* Sb4Se3S3 (Pmc2_1, No. 26), N substitutional on S, Wyckoff position 2b at (0.5, 0.45, 0.27): r2SCAN+rVV10 with HSE06 band edges unpaired electrons (charge +3) 2, unpaired electrons (charge +2) 1, unpaired electrons (charge -1) 0.00
* ScSe3 (Cmcm, No. 63): r2SCAN+rVV10 layer spacing in the crystal 11.70 Å, shortest contact between layers 4.00 Å
* MgGa2Se2S2 (R-3m, No. 166), vacant Se site, defect formation energy minimized over growth conditions: r2SCAN+rVV10 with HSE06 band edges (remark: further charges may be stable) formation energy with Fermi level in mid gap 2.29 eV
* KGdS2(10-11) surface (R-3m, No. 166), terminated by half a layer of K over S: r2SCAN+rVV10 filled surface states above valence top 0.14 eV, tensile surface stress averaged over directions 0.3 N/m